Calculated properties

InCu2Ti2 in P4/mbm, No. 127 was studied in r2SCAN, where its energy of formation equals -0.19 eV per atom.

Within r²SCAN+rVV10, C22H24N2O6S in P1, No. 1 is found to have an electron mass (at 3° from [011]) of 15 m_e.

Within r²SCAN+rVV10 shifted to the HSE06 gap, GaAgNaCl5 in C2/c, No. 15 is found to have a refractive index at long wavelengths of 1.71, an electronic permittivity of 2.93, a refractive index at 589 nm of 1.74, a birefringence at long wavelengths of 0.056, a birefringence at 589 nm of 0.061 and a Abbe number of 39.

Within r2SCAN, ZnIrNi3 in P21/c, No. 14 is found to have a net moment of 0.38 μB per atom.

Within HSE06, CuRhSrH6 in P312, No. 149 is found to have a theoretical band gap of 1.13 eV.

UBe2Ba2O6 in R-3m, No. 166 was studied in r²SCAN+U, where its energy of formation equals -3.17 eV per atom.

Within r2SCAN, MnCoRbSe3 in P21/m, No. 11 is found to have a field gradient Vzz (Rb) of -4.07 ×10²¹ V/m², a field gradient's asymmetry (Rb) of 0.91, a quadrupole coupling size (Rb) of 13.1 MHz, a highest NQR line (Rb) of 7.42 MHz, a field gradient Vzz (Co) of 3.54 ×10²¹ V/m² and a field gradient's asymmetry (Co) of 0.78.

Within r²SCAN+rVV10, C10H10Cl2N2O in P-1, No. 2 is found to have a mean Bader charge (C) of 0.24 e, a mean Bader charge (H) of 0.10 e, a mean Bader charge (O) of -1.23 e, a mean Bader charge (N) of -0.88 e and a mean Bader charge (Cl) of -0.24 e.

CoMnO3 in C2/m was studied in r²SCAN+U, where its field gradient Vzz (Co) equals -9.64 ×10²¹ V/m², its field gradient's asymmetry (Co) equals 0.49, its quadrupole coupling size (Co) equals 97.9 MHz, its highest NQR line (Co) equals 20.5 MHz, its field gradient Vzz (Mn) equals -4.08 ×10²¹ V/m² and its field gradient's asymmetry (Mn) equals 0.54.

Within r2SCAN, tricopper silicide in Pmm2, No. 25 is found to have a width of hyperbolic range of 0.00 eV and a mean interband ε2 from 800 to 2500 nm of 25.

Within r2SCAN, AlNdGe2O7 in P21/c, No. 14 is found to have a hole mass (along a) of 1.4 m_e, a hole mass (along b) of 3.8 m_e and a hole mass (normal to the ab plane) of 37 m_e.

FeIr2 in P-3m1 was studied in r2SCAN, where its sizes of spin moments (with spin-orbit coupling, Fe) equals 3.06 μB and its sizes of spin moments (with spin-orbit coupling, Ir) equals 0.21 μB.

Within r2SCAN, Ta3CoS6 in P6322, No. 182 is found to have a bulk modulus of 91 GPa.

V3GaFeSe8 in R3m, No. 160 was studied in r2SCAN, where its energy of formation equals -0.81 eV per atom.

Within r²SCAN+rVV10, BiPb2Eu in P4/mmm, No. 123 is found to have a permittivity at 633 nm (ε1) of -19 and a permittivity at 633 nm (ε2) of 22.

CuZrF6·4H2O in P21/c, No. 14 was studied in r²SCAN+rVV10, where its energy above hull equals 8 meV/atom, its cohesive energy equals 4.23 eV/atom and its density equals 2.90 g/cm³.

Ru5CrSi4 in P4/mmm, No. 123 was studied in r2SCAN, where its states at the Fermi level equals 0.29 per eV per atom.

Within r2SCAN, CoTbSi in Pnma, No. 62 is found to have a net moment without 4f moments of 0.00 μB per formula unit.

silicon diselenide in P21/c, No. 14 was studied in r²SCAN+rVV10, where its elastic constant (C11) equals 22.4 GPa, its elastic constant (C12) equals 11.4 GPa, its elastic constant (C13) equals 4.4 GPa, its elastic constant (C22) equals 24.0 GPa, its elastic constant (C23) equals 14.7 GPa and its elastic constant (C33) equals 62.6 GPa.

Within r2SCAN, Pt9TiHf2 in P4/mmm, No. 123 is found to have a nearest neighbours (Pt–Pt) of 2.77 Å, a nearest neighbours (Ti–Pt) of 2.77 Å and a nearest neighbours (Hf–Pt) of 2.81 Å.

PtLa2Si in P21/m, No. 11 was studied in r2SCAN, where its resistivity times mean free path along worst axis equals 40.6 ×10⁻¹⁶ Ω m².

BaPdPtIn2 in P4/nmm was studied in r2SCAN, where its states at the Fermi level per eV per atom of its element (Ba 5d) equals 0.55, its states at the Fermi level per eV per atom of its element (Pd 4d) equals 0.23, its states at the Fermi level per eV per atom of its element (Pt 5d) equals 0.27, its states at the Fermi level per eV per atom of its element (In 5s) equals 0.083 and its states at the Fermi level per eV per atom of its element (In 5p) equals 0.68.

Ga2CoCa in Cmcm, No. 63 was studied in r2SCAN, where its electrons per atom (filled shells, Co 3d) equals 8.0, its band centre from the Fermi level (filled shells, Co 3d) equals -1.48 eV, its electrons per atom (filled shells, Ga 4s) equals 1.2, its band centre from the Fermi level (filled shells, Ga 4s) equals -6.46 eV, its electrons per atom (filled shells, Ga 4p) equals 2.5 and its band centre from the Fermi level (filled shells, Ga 4p) equals -2.89 eV.

CrBaNaCl6 in P312, No. 149 was studied in r²SCAN+U+rVV10, where its distance to the next valence band of its spin equals 0.00 eV.

Within r²SCAN+U, copper aluminate in I41/amd, No. 141 is found to have a quadrupole coupling size (Al) of 3.24 MHz, a highest NQR line (Al) of 0.860 MHz, a field gradient Vzz (O) of 2.39 ×10²¹ V/m², a field gradient's asymmetry (O) of 0.64, a quadrupole coupling size (O) of 1.48 MHz and a highest NQR line (O) of 0.416 MHz.

Within r²SCAN+rVV10, Bi2Au3K2Cs in R-3m, No. 166 is found to have an electrons per atom (filled shells, Cs 5p) of 6.0, a band centre from the valence band top (filled shells, Cs 5p) of -9.25 eV, an electrons per atom (filled shells, K 3p) of 6.0, a band centre from the valence band top (filled shells, K 3p) of -14.70 eV, an electrons per atom (filled shells, Au 5d) of 9.8 and a band centre from the valence band top (filled shells, Au 5d) of -3.58 eV.

Within r2SCAN, Y2CuGaGe2 in Pmm2 is found to have a volume of 20.0 Å³ per atom.

La2GeSb in Cmcm, No. 63 was studied in r²SCAN+rVV10, where its interband ε2 (3 eV) equals 12 and its interband ε2 (5 eV) equals 8.0.

Within r2SCAN, W4V5Ta in P4/mmm, No. 123 is found to have an electrons per atom (filled shells, Ta 5d) of 4.1, a band centre from the Fermi level (filled shells, Ta 5d) of -1.86 eV, an electrons per atom (filled shells, V 3d) of 3.9, a band centre from the Fermi level (filled shells, V 3d) of -1.54 eV, an electrons per atom (filled shells, W 5d) of 5.1 and a band centre from the Fermi level (filled shells, W 5d) of -2.18 eV.

Within r2SCAN, ZnFe4Y in F-43m, No. 216 is found to have an interband ε2 (0.5 eV) of 82, an interband ε2 (0.75 eV) of 66, an interband ε2 (1 eV) of 61, an interband ε2 (1.25 eV) of 30, an interband ε2 (1.5 eV) of 29 and an interband ε2 (2 eV) of 18.

K7O2I3 in Cmmm, No. 65 was studied in r²SCAN + spin-orbit coupling, where its valence spin splitting equals 0.00 meV, its valence spin splitting coefficient α equals 0.00 eV Å, its conduction spin splitting equals 0.00 meV and its conduction spin splitting coefficient α equals 0.00 eV Å.

Within r2SCAN, Ni4CuZn5 in P4/mmm is found to have a mean Bader charge (Ni) of -0.24 e, a mean Bader charge (Cu) of -0.14 e and a mean Bader charge (Zn) of 0.22 e.